DFT results

- Si, (Sb_Si–N_i) defect complex, net spin 0 μB at charge +2 and 1 μB at charge +1: DD-r2SCAN transition level ε(+1/+2) measured from the VBM 0.09 eV, transition level ε(+1/+2) measured down from the CBM 1.06 eV
- the aqueous cleavage of the Ga-O bond of Ga(OH)F(H2O)-OGa(OH)2(H2O) (a cluster model of Ga2O3) by water, 3 further explicit waters, in pure water, hydrolysis: r2SCAN-D4/SMD//B3LYP-D4 (remark: this method missed its lab check; the change with temperature is unreliable; the metal has fewer neighbors than in many solids, so may react far more easily than its film; the metal may hold too few waters; ωB97M-V's barriers on metals are below measured ones; forms with a further bridge, which can be much lower, were left out) log10 of the pseudo-first-order Eyring rate constant per bond in s⁻¹ at 80 °C in pure water 8.8, log10 of the pseudo-first-order Eyring rate constant per bond in s⁻¹ at 160 °C in pure water 8.9